According to r2SCAN meta-GGA, a (1$\bar{1}$1) slab of Ga$_{31}$O$_{45}$(BO$_{3}$) (#1) (remark: may be polar) has an E$_{surf}$ of 1.29 J/m^2. At the r2SCAN+rVV10 level, ScGeTe$_{4}$ (#36) shows a bulk modulus B$_{0}$ of 26 GPa. At the r2SCAN meta-GGA level, a neutral manganese vacancy ($\mathrm{V_{Mn}}$) in Mn$_{5}$ZnGa$_{4}$ (#123) shows a change in total cell magnetization due to one vacancy of 3.43 μ_B. At the r2SCAN meta-GGA level, Sm$_{2}$GeO$_{2}$(BO$_{3}$)$_{2}$ (#15) (remark: 4f levels left out) shows a calculated band gap of 4.92 eV. At the the study of adsorption in HSE06+D4 (starting from r2SCAN's structures) level, the dolomite-type SrSn(BO$_{3}$)$_{2}$(10$\bar{1}$4) surface (slab: large) shows an adsorption energy E$_{ads}$ of NH$_{3}$ calculated using HSE06 with the D4 dispersion correction of -1.44 eV. According to r2SCAN meta-GGA, Cs$_{2}$CaH$_{4}$ (#139) has a bulk modulus B$_{0}$ of 16 GPa. According to r2SCAN+rVV10, KAg$_{2}$BiS$_{3}$ (#2) has a magnetic moment per atom of 0.00 Bohr magnetons per atom. At the BEEF-vdW level, Gd$_{2}$Si$_{2}$O$_{7}$ (#14) (remark: the magnetic order is undecided) shows a largest local moment of 6.84 μ_B, a spontaneous magnetization of 0.00 T and an energy of the lowest non-ferromagnetic order relative to the ferromagnetic state of -1 meV per magnetic atom. At the r2SCAN+rVV10 level, Pr$_{4}$SbSe$_{3}$ (#65) shows a formation enthalpy of -1.96 eV/atom. According to DFT (PBEsol), the (201) surface of TaRh (P4/mmm) has a WF of 4.56 eV. At the r2SCAN meta-GGA level, the K$_{2}$Cu$_{5}$Te$_{5}$(130) surface (#63) shows an E$_{surf}$ of 0.26 J/m^2. According to r2SCAN+rVV10, TlNd$_{5}$Se$_{4}$ (#87) (remark: 4f moments left out) has a magnetic moment per atom of 0.00 Bohr magnetons per atom. According to r2SCAN meta-GGA, the Sr$_{2}$La$_{2}$O$_{5}$(110) surface (#64) has an E$_{vac}$ − E$_{VBM}$ of 4.42 eV. According to r2SCAN meta-GGA, BaPtZn (#194) has a formation enthalpy of -0.74 eV/atom. At the HSE06 with spin-orbit coupling where it matters, over all directions level, InAlO$_{3}$ (#194) shows a conduction-band effective mass of 0.30 m₀. At the r2SCAN meta-GGA level, TaMoBe4 (P-3m1) shows a D$_{calc}$ of 7.93 g/cm³, an energy above the convex hull of competing phases of 18 meV/atom, a cohesive energy of 5.08 eV/atom and a total density of states (TDOS) at E$_{F}$ of 0.32 per eV per atom. According to r2SCAN meta-GGA, LaCo$_{3}$Si$_{2}$ (#74) has a magnetic moment per atom of 0.00 Bohr magnetons per atom. At the r2SCAN+rVV10 level, ZnRhB$_{4}$C$_{16}$N$_{16}$ (#12) (remark: the magnetic order is undecided) shows a magnetic moment per atom of 0.03 Bohr magnetons per atom. At the r2SCAN+rVV10 level, the Rb$_{2}$TiP$_{2}$(010) surface (#72) shows an electron affinity (semilocal DFT) of 1.58 eV and a depth of the valence band maximum below the vacuum level in semilocal DFT of 2.22 eV. According to r2SCAN meta-GGA, a neutral Ga vacancy in Dy3Rh2Ga9 (Immm) (remark: 4f moments left out) has a change in total cell magnetization due to one vacancy of 0.00 μ_B. According to PBE0, MgAl$_{2}$O$_{4}$ spinel has a calculated band gap of 7.94 eV. According to r2SCAN meta-GGA, Pd$_{3}$Se$_{4}$ (#227) has a magnetic moment per atom of 0.00 Bohr magnetons per atom. At the r2SCAN meta-GGA level, NaAu$_{3}$Ge (#205) shows a bulk modulus B$_{0}$ of 78 GPa. At the r2SCAN meta-GGA level, Sr$_{3}$Pt (#182) shows a volume per atom of 42.5 Å³/atom.